intermetallic Mg5Rh4In (P4/mmm) by GGA-PBEsol => computed bandgap 0.00 eV
ScAl2In3N6 (P31m) by MS2 => computed bandgap 1.32 eV
intermetallic Ti2ZnAl3 (10-10) surface (P63/mmc), 4.4-Å-thick slab by HSE => computed bandgap 0.00 eV
indium sulfide (In3S4) (Cmmm) by HSE => computed bandgap 0.00 eV